Computed values

r2SCAN+rVV10 gives the reaction HfCp(OMe)3 → C8H13HfO3* + H* (by C-H scission, with the H going to the surface's N; HfCp(OMe)3 = (cyclopentadienyl)trimethoxohafnium) on bare TaN(100), cubic phase, distorted (simulation cell cross-section 1.54 nm²) (remark: the ideal slab's distortion is peculiar to this cell) a Bader charge of the reacting Ta atom at the transition state of 1.74 e, a Bader charge of the reacting N atom at the transition state of -1.74 e, a Bader charge of the reacting C atom at the transition state of -0.57 e and a Bader charge of the reacting H atom at the transition state of 0.35 e.